DFT results

Compound; Symmetry; Case; Method; Result
β-UCdO4; -; ε_[001] = +1.6%, uniaxial; DFT-r2SCAN; "softest optical mode frequency at q = 0 (negative if unstable) 87.12 cm-1; direction-averaged optical dielectric constant 4.902; static refractive index n(0) averaged over directions 2.214"
Cd2HgTe3; No. 139; -; DFT-PBEsol; V/N 27.1 Å^3/atom